formula, space group, case, functional, remark, result
alpha-NbO2, -, -, r2SCAN meta-GGA, -, calculated Eg (direct) 0.794 eV
VNi2Pb, "P21/m, #11", -, SCAN, -, DOS within ~0.2 eV of EF 0.873 states/eV per atom
ordered Hf0.25Zr0.75SSe, "P3m1, #156", -, DFT-LDA, doubtful: it includes the strain energy of another functional's geometry, formation energy per atom -1.52 eV per atom
AgInBi, "R3m, #160", -, DFT (PBEsol), doubtful, average electron speed at the Fermi level 9.905 10⁵ m/s
Ti3C2, "P-3m1, #164", -, DFT (PBEsol), -, formation energy per atom -0.81 eV per atom
C6H8Al2O4, "P-1, #2", +2% uniaxial strain along [001], G0W0+BSE, -, binding energy of the first direct exciton 1.380 eV; lowest dipole-allowed exciton energy 4.415 eV; index of refraction n at a wavelength of 589 nm accounting for electron-hole attraction 1.773
In3Ga4PAs6, Cm, -, r2SCAN meta-GGA, -, V/N 24.7 Å³ per atom
CaMgIn2Al, "I-4m2, #119", -, optB88-vdW, -, DOS within ~0.2 eV of EF 0.252 states/eV per atom